Q: What does r²SCAN+rVV10 give for the reaction Hf-O + HBr → Hf-Br + H-O of one molecule with one Hf-O bond in HfSiO<sub>4</sub> in the amorphous state (final state of the reaction at one typical site: 2.17 Å bond, attacked Hf with 6 O neighbors, leaving O with 3 Hf neighbors, angles to the bond 104° and 121°) (remark: a learned potential made the glass; other bonds change too; the molecule falls apart with no barrier)?
A: The Bader charge of the attacked Hf is 2.64 e, the Bader charge of the leaving O is -1.35 e, the Bader charge of the molecule's Br is -0.62 e and the Bader charge of the transferred H is 0.59 e.

Task: estimate the r²SCAN+rVV10 result for the reaction Hf-O + NH3 → Hf-NH2 + H-O of one molecule with one Hf-O bond in Hf<sub>2</sub>Si<sub>2</sub>O<sub>5</sub>N<sub>2</sub> in the amorphous state (at one 2.24 Å bond picked for a low transition state, with the attacked Hf bonded to 6 O, and the leaving O to 1 Si and 2 Hf at angles of 98° and 142° to the bond, with the molecule beside it, before it reacts) (remark: a learned potential made the glass; other bonds change too).
Answer: Bader charge of the attacked Hf 2.61 e, Bader charge of the leaving O -1.52 e, Bader charge of the molecule's N -1.43 e and Bader charge of the transferred H 0.49 e